First-principles data

According to r²SCAN+rVV10, Pt2CrSe6 (space group C2/m) has a formation energy of -0.49 eV atom⁻¹.

According to r²SCAN+rVV10, a randomly substituted solid solution of AgIn(Te0.1S0.9)2 (space group I-42d, tetragonal) has a formation energy of -0.52 eV atom⁻¹.

According to r²SCAN+rVV10, LaIBr (space group Cmcm, orthorhombic) has a formation energy of -1.84 eV atom⁻¹.

At the r2SCAN meta-GGA level, Cs2Pt(NO3)5 (space group P3221, trigonal) shows a formation energy of -0.62 eV atom⁻¹.

At the r2SCAN meta-GGA level, NASICON-type BaTi4(PO4)6 shows a formation energy of -2.85 eV atom⁻¹.

At the r2SCAN meta-GGA level, In2BP3O12 (space group P63/m) shows a formation energy of -2.32 eV atom⁻¹.

According to r²SCAN+rVV10, a randomly substituted solid solution of Ga0.633Ru0.367Sb (space group F-43m, cubic) (remark: The cell didn't keep the structure that is given, since its atoms moved up to 2.6 Å from their sites and it was strained by 10%, so its values are those of a distorted form) has a formation energy of 0.02 eV atom⁻¹.

According to r²SCAN+rVV10, zinc-blende CdSe (space group F-43m, cubic) has a formation energy of -0.73 eV atom⁻¹. Measurements on CdSe (P63mc) find a formation enthalpy of -136 kJ/mol.

According to r²SCAN+rVV10, ordered Mg0.25Hg0.75Te (space group P-43m, cubic) has a formation energy of -0.36 eV atom⁻¹.

According to r²SCAN+rVV10, SmBrClF (space group R3m, rhombohedral) has a formation energy of -3.15 eV atom⁻¹.

According to r2SCAN meta-GGA, a random alloy of Mn0.75Ta0.25CoGe (space group Pnma) has a formation energy of -0.23 eV atom⁻¹.

At the r²SCAN+rVV10 level, Ta2Te2Se (space group C2/m, monoclinic) shows a formation energy of -0.57 eV atom⁻¹.